Simulation summary

compound, space group, case, theory, remark, γ_surf [J m⁻²]
orthorhombic InGaAl3P5(1 0 0) surface, Imm2, 7.8 Å film, r2SCAN meta-GGA, -, 0.93
tetragonal Ti5CrRh4(1 1 0) surface, P4/mmm, 6.3 Å film, r2SCAN meta-GGA, doubtful, 1.95
orthorhombic Ta3W2C5(0 1 0) surface, Immm, 4.4 Å film, PET-OMAD-S (machine-learned potential), -, 1.47
tetragonal TaCo4Al3(1 0 0) surface, I4/mmm, 8.2 Å film, HSE12, doubtful: it includes the strain energy of another functional's geometry, 1.98
orthorhombic La2IrPd(0 1 0) surface, Amm2, 3.9 Å film, PET-MAD-S 1.6 (machine-learned potential), -, 0.92
monoclinic YNiZn3(0 1 0) surface, P2_1/m, 6.0 Å film, HSE12s, doubtful: it includes the strain energy of another functional's geometry, 1.20
trigonal MnFe2Ni(11-20) surface, P3m1, 7.3 Å film, HSE12s, doubtful: it includes the strain energy of another functional's geometry, 0.89
trigonal Ti2NbRu6Al3(10-10) surface, P-3m1, 7.4 Å film, HSE06 hybrid DFT, doubtful: it includes the strain energy of another functional's geometry, 3.00
Rh2O3(II)-type indium oxide(0 1 0) surface, -, 8.3 Å film, DFT-LDA, doubtful: it includes the strain energy of another functional's geometry, 1.62
hexagonal SrMgAl4(10-10) surface, P6/mmm, 16.1 Å film, PET-OMat-S (machine-learned potential), -, 0.87
trigonal Ca2Pd4InSn(10-10) surface, P-3m1, 11.8 Å film, r²SCAN+SOC, -, 1.18
Sr3SiCl2, Immm, "(010) surface, 13.2 Å film", HISS, doubtful: it includes the strain energy of another functional's geometry, 0.18
rhombohedral CdInAsS(11-20) surface, R3m, 8.5 Å film, r²SCAN+SOC, doubtful: it includes the strain energy of another functional's geometry, 0.48
InGa4Bi, P6/mmm, "(11-20) surface, 11.8 Å film", PBEsol+D3, doubtful: it includes the strain energy of another functional's geometry, 0.71
hexagonal La3IrNi2Zn3(10-10) surface, P-62m, 12.3 Å film, HSE06 hybrid DFT, doubtful: it includes the strain energy of another functional's geometry, 1.06
tetragonal PrAgSb2(1 0 0) surface, P4/nmm, 4.3 Å film, MS-PBEl, doubtful: it includes the strain energy of another functional's geometry, 0.77